First-principles data

compound  space group  method  remark  ΔHf [eV per atom]
Cd₅Hg₂Te₇  R3m, No. 160  DFT-HSE06  -  -0.50
BaWAs₃  C2/m, No. 12  DFT-PBEsol  -  -0.22
Sc₂FeCo₃  R-3m, No. 166  DFT-HSE06  doubtful: it includes the strain energy of another functional's geometry  -0.22
Sr₂CdZnO₂S₂  P3m1, No. 156  BLYP  -  -2.07